DFT (PBEsol) predicts that Ga-site In (site 4 of 5) in Al1 Ga5 N1 P5 (space group Pm, #6) (1 out of 10) has a calculated HOMO-LUMO energy gap ΔE_HL of 0.145 eV.
hybrid DFT (HSE06) predicts that BaSbAs (space group P21/m) (remark: doubtful) has a mean density of states in a window of roughly ±0.2 eV centred on E_F of 0.227 states/eV per atom.
DFT (LDA) predicts that In-site Tl in zinc indium aluminum telluride (ZnInAlTe4) (space group I-4, #82) (1 out of 8) (remark: doubtful: it includes the strain energy of another functional's geometry) has a ΔE_sub of 0.68 eV.
HSE06+D3 gives Se-site Sb in I3 Nb1 Se1 (space group C2/c, #15) (1 out of 8) a calculated widest band gap in the vicinity of the Fermi level of 1.008 eV, a calculated HOMO-LUMO energy gap ΔE_HL of 1.008 eV, a total spin magnetic moment of the cell of 1 μB and a largest single-site spin moment (m_max) of 0.327 μB.
rMS-RPBEl gives a (001) slab of yttrium gold telluride (Y5AuTe4) (space group I4/m, #87) (12.1 Å slab) a work function Φ of 3.02 eV.
hybrid DFT (HSE06) gives yttrium indium oxide (Y3InO) (space group P63/mmc, #194) a single-crystal elastic constant C33 of 145.9 GPa, a single-crystal elastic constant C44 of 43.70 GPa and a Hill-averaged Poisson ratio of 0.229.
hybrid DFT (HSE06) gives intermetallic Co2Ni3 (space group C2/m, #12) (remark: doubtful: the cell isn't fully relaxed) a mean density of states in a window of roughly ±0.4 eV centred on E_F of 0.348 states/eV per atom, a spin polarization near the Fermi level of -39.37 % and a largest single-site spin moment (m_max) of 2.127 μB.
HISS gives the (010) surface of Ag5In2Sn2 (space group P-1) (15.2 Å film) a calculated bandgap energy of 0.00 eV.
TM gives intermetallic MgAg2Cu(100) (space group I4/mmm, #139) (4.0 Å slab) (remark: doubtful) a work function Φ of 3.94 eV.
hybrid DFT (HSE06) gives Hf-site Zr in hafnium chromium silicide (Hf2Cr3Si) (space group P63/mmc, #194) (1 out of 12) a mean density of states in a window of roughly ±0.4 eV centred on E_F of 0.661 states/eV per atom.
hybrid DFT (HSE06) predicts that Hf6Ta4Ga5Ge (space group C2/m) (close pair) (remark: doubtful: it includes the strain energy of another functional's geometry) has a pair interaction energy (negative = attractive) of 0.041 eV.
MACE-MPA-0 (machine-learned potential) gives a (0001) slab of strontium manganese nitride (Sr3MnN3) (space group P63/m, #176) (7.8 Å slab) a γ_surf of 0.54 J/m2.
DFT (r2SCAN) gives a (001) slab of calcium cadmium oxide (Ca2CdO3) (space group Immm, #71) (15.0 Å slab) a γ_surf of 1.63 J/m2.
hybrid DFT (HSE06) gives ordered Si0.5Sn0.5(010) (space group Pnnm, #58) (H-terminated 12.7 Å slab) a calculated bandgap energy of 1.41 eV.
AM05 predicts that a neutral Cs vacancy defect in cesium lanthanum telluride (CsLaTe2) (space group R-3m, #166) (28-atom simulation cell, with respect to the elemental phases) (remark: doubtful: it includes the strain energy of another functional's geometry) has a formation energy of 2.78 eV.
hybrid DFT (HSE06) gives indium gallium phosphide (In2GaP3) (space group C2/m, #12) a mean density of states in a window of roughly ±0.4 eV centred on E_F of 0.421 states/eV per atom.
HSEsol gives a (010) slab of indium titanium fluoride (In2TiF6) (space group C2/m, #12) (7.5 Å slab) a calculated bandgap energy of 2.87 eV.
rev-vdW-DF2 predicts that intermetallic Sc3PdGaSn (space group I4/mmm, #139) (remark: doubtful: it includes the strain energy of another functional's geometry) has an excess enthalpy over a mechanical mixture of P4/mmm Sc3PdGa2 and P4/mmm Sc3PdSn2 of 21.42 meV atom⁻¹.
DFT (PBEsol) predicts that Fe-site Co (next to 8 Fe) in iron silicide (Fe6Si) (space group R-3m, #166) (1 out of 24) has a ΔE_sub of 0.12 eV.
DFT (PBEsol) predicts that P1 Te2 Y3(10-10) (space group P-3m1, #164) (14.3 Å slab) has a work function Φ of 3.38 eV.
DFT (r2SCAN) gives ordered Sr0.5Ca0.5Ga(010) (space group Amm2, #38) (4.1 Å slab) (remark: doubtful) a mean density of states in a window of roughly ±0.2 eV centred on E_F of 0.416 states/eV per atom.
DFT (PBEsol) predicts that Ni2In2Bi (space group P3m1) has a wavenumber of the lowest-lying optical phonon at the Brillouin zone centre (negative if imaginary) of 47.19 1/cm.
DFT (r2SCAN) gives intermetallic Ti4RuIr7Al4 (space group Amm2, #38) (intermediate pair) a shortest Ru–Ru distance of 4.150 Å.
hybrid DFT (HSE06) gives O-site N (site 4 of 4) in copper niobium oxide (Cu3Nb2O8) (space group P-1, #2) (1 out of 16) (remark: not the ground state) a calculated HOMO-LUMO energy gap ΔE_HL of 1.544 eV, a total spin magnetic moment of the cell of 5 μB and a largest single-site spin moment (m_max) of 0.740 μB.